Si2N2O [Cmc21], Zn on Si's site, charge 0, spin 1, about C1 symmetry, nucleus: N with 2 Si at 1.73 to 1.74 Å and 1 Zn at 1.99 Å, with the most spin, mean of 2 alike / r2SCAN on HSE06 geometries / ¹⁴N NQCC 4.23 MHz / net unpaired spin inside the atomic Voronoi polyhedron 0.717 electrons
beta-Si3N4, substitutional C impurity at the Si site, charge -1, spin 1/2, about C1 symmetry, nucleus: N with 2 Si at 1.62 to 1.63 Å, 2.43 Å from the atom with the most spin / r2SCAN on HSE06 geometries (remark: this charge is never the stable one) / ¹⁴N NQCC 0.83 MHz / net unpaired spin inside the atomic Voronoi polyhedron 0.040 electrons
wurtzite GaN [P63mc], Ge on Ga's site next to a vacancy of Ga, charge +1, spin 3/2, about C1 symmetry, nucleus: N with 3 Ga at 1.93 to 1.94 Å, with the most spin / r2SCAN on HSE06 geometries (remark: the ground state is unsure) / ¹⁴N NQCC 4.04 MHz / net unpaired spin inside the atomic Voronoi polyhedron 0.830 electrons
AlN, substitutional As impurity at the N site, charge +2, spin 1, about Cs symmetry, nucleus: N with 4 Al at 1.86 to 1.92 Å, 3.01 Å from the atom with the most spin, mean of 2 alike / r2SCAN on HSE06 geometries / ¹⁴N NQCC -0.42 MHz / net unpaired spin inside the atomic Voronoi polyhedron 0.113 electrons
h-BN, complex of H in an interstitial position and H in an interstitial position, at the measured lattice, charge +1, spin 1/2, about Cs symmetry, nucleus: N with 3 B at 1.44 to 1.46 Å, 2.16 Å from the atom with the most spin, mean of 2 alike / r2SCAN on HSE06 geometries (remark: this charge is never the stable one) / ¹⁴N NQCC 0.80 MHz / net unpaired spin inside the atomic Voronoi polyhedron 0.146 electrons